Computed values

Compound & Space group & System & Functional & Remark & Diffusion activation energy Q in the c direction at 300 °C for net transport of entire formula units (not tracer diffusion) [eV] & lg(D∥c/(cm²/s)) for net, non-tracer transport of complete formula units, T = 100 °C & lg(D∥c/(cm²/s)) for net, non-tracer transport of complete formula units, T = 300 °C & lg(D∥c/(cm²/s)) for net, non-tracer transport of complete formula units, T = 400 °C & pre-exponential factor of the net-transport (non-tracer) diffusion coefficient of whole formula units along the c axis [cm²/s] & Pressure-derived activation volume Va of the formula-unit mass-transport diffusivity (non-tracer), along [001] [atomic volumes] \\
\hline
Rh2Si & Pnma, #62 & stoichiometric compound & r²SCAN + transition-state theory with r²SCAN vibrations & this method missed its lab check on diffusion in compounds; a lower path may exist & 4.05 & -54.5 & -35.4 & -30.1 & 2 & 1.29 \\